Simulation summary

Formula  Symmetry  Functional  DOS within ~0.2 eV of E_F [states/eV per atom]  Average v_F [10⁵ m/s]
VTiCN  R3m  LDA  0.395  4.525